First-principles data

- Ag9Ga2Sn (P4/mmm), neutral Ag-site vacancy (VAg) (site 2 of 4), 24-site supercell: DFT (r2SCAN) (remark: doubtful) electronic DOS in a window of about ±0.4 eV centered on the Fermi energy 0.338 states/eV per atom
- (100) AgBaNaSe4Sn surface (I-4), slab thickness = 3.7 Å: DFT-PBEsol EA 3.9 eV
- NiTa2O6 (P42/mnm), (001) surface, 4.5 Å film: DFT-PBEsol ionisation energy 8.1 eV
- Hg3Mg6SeS5Te3 (P31m): hybrid DFT (HSE06) ΔHf -1.0 eV atom⁻¹
- (101) Cl4Cu2Zn surface (I-42m), slab thickness = 4.7 Å: DFT (r2SCAN) ionisation energy 5.7 eV
- (10-11) scandium(III) telluride surface (R-3c), slab thickness = 8.9 Å: HISS (remark: doubtful: it includes the strain energy of another functional's geometry) surface energy per unit area 0.7 J m-2
- Se6Sn5 (C2/m): DFT (LDA) calculated bandgap 0.0 eV
- Al2PSb (R3m): DFT-PBEsol average volume per atom 25 A^3/atom
- Al2Ga2In3P7 (R3m), neutral P-site vacancy (VP) (site 5 of 7), 42-site supercell, all Δμ = 0 relative to the elemental phases: DFT-PBEsol E_f 2.9 eV
- Ti2NbRuAl4 (Pmmm): DFT-PBEsol electronic DOS in a window of about ±0.4 eV centered on the Fermi energy 0.644 states/eV per atom
- Ca3GeIn3Pd2 (P31m), neutral In-site vacancy (VIn), 27-site supercell, all Δμ = 0 relative to the elemental phases: hybrid DFT (HSE06) (remark: doubtful: it includes the strain energy of another functional's geometry) E_f 1.3 eV
- (110) Ru2SiW surface (P4/mmm), slab thickness = 4.0 Å: PBEsol+DMFT largest local d moment surviving at long times in the paramagnet 0.166 μB, largest instantaneous d-electron local moment 1.508 μB, ratio of the quasiparticle effective mass to the band mass 1.141
- CuSn2 (Fm-3m): DFT-PBEsol average volume per atom 22 A^3/atom
- AuGa5Te8 (C2), Sb dopant on a Te site (SbTe) (site 2 of 4), substituted fraction x = 1/16: DFT-PBEsol substitution energy 0.8 eV
- Ag2Au5Cu (C2/m), neutral Ag on the Au site (AgAu) (next to 8 Au and 4 Cu), 32-site supercell, all Δμ = 0 relative to the elemental phases: vdW-DF (remark: doubtful: it includes the strain energy of another functional's geometry) E_f -0.1 eV
- Zr4CuGa (P4/mcc), (101) surface, 4.1 Å film: DFT (r2SCAN) electronic DOS in a window of about ±0.2 eV centered on the Fermi energy 1.147 states/eV per atom
- Ge4N8SiSn (F-43m), neutral Si on the Ge site (SiGe), 28-site supercell, all Δμ = 0 relative to the elemental phases: OFR2 (remark: doubtful: it includes the strain energy of another functional's geometry) E_f -2.2 eV
- (010) BiIn3Se6 surface (P21/m), slab thickness = 6.2 Å: hybrid DFT (HSE06) calculated bandgap 1.3 eV
- AlIn5Sb6 (P3m1), Te dopant on a Sb site (TeSb) (site 4 of 6), substituted fraction x = 1/18: DFT (r2SCAN) (remark: doubtful) substitution energy 0.3 eV
- Co9Ir5 (P3m1), Ni dopant on an Ir site (NiIr) (site 5 of 5), 6.67% Ni substitution: DFT-PBEsol electronic DOS in a window of about ±0.4 eV centered on the Fermi energy 1.207 states/eV per atom, spin polarization near the Fermi level -8.92 %, total spin moment per cell 45.71 μB, maximum local spin moment 1.709 μB
- GeSbSc (P4/nmm): DFT (r2SCAN) average volume per atom 21 A^3/atom
- (100) AsCuSe surface (Pnma), slab thickness = 17.4 Å: vdW-DF2 (remark: doubtful: it includes the strain energy of another functional's geometry) surface energy per unit area 0.3 J m-2
- Ge4HfNb2Sc4Ti (I-42m): DFT (r2SCAN) electronic DOS in a window of about ±0.4 eV centered on the Fermi energy 0.666 states/eV per atom, ΔE_mix vs. P-4m2 Sc2TiNbGe2 and P-4m2 Sc2HfNbGe2 4.846 meV atom⁻¹
- Al6RhZn2 (P31m), neutral Al-site vacancy (VAl) (13-fold site), 27-site supercell, all Δμ = 0 relative to the elemental phases: OFR2 (remark: doubtful: it includes the strain energy of another functional's geometry) E_f 0.5 eV